Calculated properties

[DFT-LDA] Sc3Hf2ZrIr6 (Cmmm) (remark: doubtful: it includes the strain energy of another functional's geometry): ScHfIr2–ScZrIr2 mixing energy (P4/mmm endmembers as reference) = 1.875 meV per atom